{"compound": "Ge(100)-(2×1) with one Cl on each dimer atom and adsorbed CH4", "system": "molecular adsorption, coverage 0.78 nm⁻²", "method": "rev-vdW-DF2//r2SCAN+rVV10", "remark": "not checked against measurements", "adsorption energy, defined as E(adsorbate/surface) − E(surface) − E(free adsorbate) [eV]": -0.09}
{"compound": "monoclinic HfO2", "system": "Mg-vacancy pair (Mg(Hf)–Va(O)), charge +1, spin 1/2, on the O site with 3 Hf at a mean 2.08 Å, about C1 symmetry, nucleus: Hf with 7 O at 2.08 to 2.29 Å, 3.88 Å from the atom with the most spin", "method": "PBEsol on HSE06 geometries", "remark": "this charge is never the stable one", "atomic spin population (Voronoi partitioning) [electrons]": -0.001}